Calculated properties

CuMn7O12 (space group Imm2); r²SCAN; largest atomic moment: 4.28 μB; magnetisation: 0.97 T; size of the spin polarisation at Fermi level: 100 %; lead of parallel spins over the best other order: -12 meV per magnetic atom
MgFeF6 (space group P-1); r2SCAN+U; largest atomic moment: 3.32 μB; magnetisation: 0.00 T